First-principles data

- an O vacancy near the interface of amorphous Al2O3 on amorphous InGa3Zn2O8, 3.9 Å into the amorphous InGa3Zn2O8 from interface 2, at a site bonded to 2 Ga + 1 Zn: HISS (remark: one site in one model; one charge is only metastable; the glass itself may hold the carrier; a lower structure may be missing; the same calculation in HSE06 missed its lab check) transition level above valence band of amorphous InGa3Zn2O8 (+2/+1) 4.00 eV